Computed values

When an In atom (bonded to 6 O at 2.12 to 2.43 Å) in amorphous InGaZnO4 (defect-free, quenched sample 6) is calculated with LAK on r2SCAN geometries (remark: such values missed their lab check, which had only other elements; a learned potential made the glass; the sign means little, as η is near 1), the C_Q (e²qQ/h) of ¹¹⁵In is -152 MHz.